First-principles data

- elemental ruthenium (space group #194), Mg_Ru-C_i pair, cell with 96 lattice sites, defect–defect distance 3.29 Å, 3 bridging host atoms, C 6-fold coordinated to Ru: DFT-r2SCAN relaxation volume change ΔV_rel on pairing -0.3 Å3, maximum host-atom displacement 0.12 angstrom, Bader charge on Mg 1.54 e, shortest Mg-Ru interatomic distance 2.67 angstrom, off-centre shift of magnesium relative to its lattice site 0.02 angstrom, Bader charge on C -0.85 e
- amorphous Ga-Zn oxide (Ga:Zn = 2:1), O atom (bonded to 3 Ga; 2.43 Å from the defect) at an O vacancy holding two H (charge 0; as two H on metals; the missing O was bonded to 2 Ga and 2 Zn; nearest metals Zn at 1.7 Å, Ga at 2.0 Å, Ga at 2.2 Å, Zn at 2.4 Å and Zn at 3.5 Å): DFT-r2SCAN (remark: such values missed their lab check; a learned potential made the glass) nuclear quadrupole coupling constant C_Q of ¹⁷O 5.65 MHz, quadrupolar asymmetry 0.25
- amorphous In-Ga-Zn oxide (In:Ga:Zn = 2:1:3), O atom (bonded to 1 In and 2 Zn; 3.28 Å from the defect) at an O vacancy (charge 0; the missing O was bonded to 1 Ga and 3 Zn; nearest metals Ga at 1.6 Å, Zn at 1.7 Å, Zn at 1.9 Å, Zn at 2.4 Å and Zn at 3.4 Å): DFT-r2SCAN (remark: such values missed their lab check; a learned potential made the glass) nuclear quadrupole coupling constant C_Q of ¹⁷O 5.81 MHz, quadrupolar asymmetry 0.36
- SiH₃CH₃(ads) → SiH₂CH₃(ads) + H(ads) on Si-terminated Mo₃Si(110), CH₃-precovered at 7.4 nm⁻², A = 1.35 nm²: optB88-vdW//rev-vdW-DF2 (remark: the same calculation in rev-vdW-DF2 missed its lab check on clean surfaces' barriers; the layer rearranges into a lower form than its reference; the layer has a lower arrangement that the search missed; the layer rearranges into a higher form than its reference, and a lower one may exist) reverse barrier height, Eb,rev, from products at infinite separation on the surface 0.62 eV
- AuAl2 (space group Fm-3m), Ga on Al's site: DFT-r2SCAN (remark: not checked against measurements) Ga impurity formation energy, referenced to bulk Ga and bulk Al 0.40 eV
- amorphous InZnO_x (In/Zn = 1/5), O atom (bonded to 1 In and 3 Zn at 1.99 to 2.12 Å), quenched sample no. 6, free of defects: HSE06 on r²SCAN geometries (remark: such values missed their lab check; a learned potential made the glass) nuclear quadrupole coupling constant C_Q of ¹⁷O -3.18 MHz
- amorphous InGaO_x (In/Ga = 1/5), O atom (bonded to 1 In and 2 Ga at 1.81 to 2.05 Å), quenched sample no. 4, free of defects: HSE06 on r²SCAN geometries (remark: such values missed their lab check; a learned potential made the glass) nuclear quadrupole coupling constant C_Q of ¹⁷O 6.22 MHz
- the gas-phase dissociative ionization e⁻ + V(vinyl)4 → V(vinyl)3⁺ (rearranged) + C2H3 + 2 e⁻: ωB97M-V//ωB97X-D3(BJ) (remark: not checked against measurements) 0 K thermochemical limit for the reaction 8.70 eV
- a shorted capacitor of polar (Pca21) Hf0.5Zr0.5O2 (111) between Ru(0001) electrodes, 6 cation planes thick, ordered alloy, hcp Ru strained to fit the film, abrupt single-domain model, polarization counted from cubic fluorite, with Nb in place of the metal of the electrode's first plane at its top interface: PBEsol on r²SCAN+rVV10 geometries (remark: not checked against measurements) ferroelectric modulation of the two-interface mean electron barrier (P↑ minus P↓) 0.00 eV, energy of the up-polarized state relative to the down-polarized state 0.19 J/m²
- bare TiSi₂ (001) substrate (C54 phase), Cl atom (bonded to Ti of the surface) of reacted SiMeCl3 (split into CH3Cl2Si (on Si and Ti) and Cl (on Ti)), areal coverage of 0.64 per square nanometer: r²SCAN+rVV10 (remark: the thin slab distorts; the surface is metastable, as it has a lower form; other products may be lower) adsorbate–surface Cl–Ti bond length 2.30 angstrom, vertical distance above the highest heavy atom of the adsorbate-free surface 2.4 angstrom
- m-hafnium(IV) oxide, pair made of silicon on the hafnium site and zirconium on the hafnium site, charge +1, spin 1/2, about C1 symmetry, nucleus: Hf with 7 O at 2.05 to 2.23 Å, 2.18 Å from the atom with the most spin: DD-PBE0 on HSE06 geometries (remark: the isotropic part lacks core polarization) ¹⁷⁷Hf Fermi contact hyperfine interaction -8.51 MHz, ¹⁷⁷Hf dipolar HFC A_dip (A∥ = A_iso + 2A_dip) 0.27 MHz
- Ti (space group P63/mmc), free-standing 0.46 nm thick (0001) film, 2 atomic layers, 300 K, current along [11-20]: RPBE on rescaled r²SCAN geometries (remark: not checked against measurements) conductance per unit width in the ballistic limit 3.04 G₀/nm, ballistic conductance per unit area 0.503 ×10¹⁵ S/m², ballistic conductance per unit area relative to bulk 0.811, σ/σ_bulk (same constant τ) 0.654, percentage of ballistic conductance from the spin channel that dominates transport 50 %
- O-site N in amorphous Ga-Zn mixed oxide ([Ga]:[Zn] = 1:2), O site, original bond lengths 1.85 Å (Ga) and 2.01, 2.01, 2.10 Å (Zn): DFT-r2SCAN (remark: a learned potential made the glass; not checked against measurements, and a related check on crystals missed; a single hole may be bound too weakly; one site in one model; may include the glass's own relaxation) donor level (0/+) below Ec 1.43 eV, acceptor level (-/0) below Ec 1.19 eV, donor level (0/+) above Ev 0.15 eV, acceptor level (-/0) above Ev 0.39 eV
- cubic diindium trioxide, pair made of nitrogen on the oxygen site and nitrogen on the oxygen site, charge +2, C2 symmetry, atom: one of the defect's two N, with 1 N and 3 In as neighbours: DFT-r2SCAN largest eigenvalue of the on-site force-constant matrix (all other atoms held fixed) 48.6 eV/Å², intermediate principal value of the onsite force-constant tensor Φii (all other atoms clamped) 7.45 eV/Å², self-force constant along the softest principal axis with the rest of the lattice frozen 4.37 eV/Å²
- (101̄0) face of AlN whose topmost Al atoms each carry one NH₂ and whose topmost N atoms each carry one H, band of the bend of NH bonded to three Al (the highest in wavenumber of 4 such; one mode per cell) at the reacting site after the step N-H* + HfCl4 → N-HfCl3* + HCl, simulation cell of 0.9 nm²: rev-vdW-DF2 (remark: the product may have lower forms) vibrational frequency in the harmonic approximation 1073 cm⁻¹
- bare hexagonal La₂O₃(0001), ordered monolayer of the amine C12H27N (R-NH2 → RNH2*, R = dodecyl), grafting density 2.99 molecules/nm², 2 per simulation cell: BEEF-vdW on rev-vdW-DF2 geometries (remark: this kind of calculation missed its lab check; such changes were mostly too negative) vacuum level shift ΔE_vac on coating, excluding band bending -1.14 eV